DFT results

compound; space group; experiment; functional; formation energy [eV/atom]
Ta3TiC2N2; R-3m; -; PBEsol; -1.09
silicon phosphide (SiP); Pm; SiP (Cmc21): formation enthalpy = -61.9 kJ/mol (298 K); r²SCAN; -0.12